DFT results

formula & symmetry & system & functional & remark & result \\
\hline
LaMg3Zn2 & C2/m & (311) surface, ending in Zn over Zn and La2Mg6 & r2SCAN & - & direction-averaged surface stress (tensile positive) 0.3 N/m \\
Ge0.625Mg0.375Se & Pnma & random alloy & r²SCAN+rVV10 & The semilocal gap was 0.12 eV narrower at other k-points than at the end members' valleys, so the gap is too wide by about that & alloy formation energy relative to the end members 57.5 meV/atom; ΔH_mix/[x(1 − x)] 0.491 eV per shared site; mass density 5.10 g/cc; (V − V_Vegard)/V_Vegard -3.0 % \\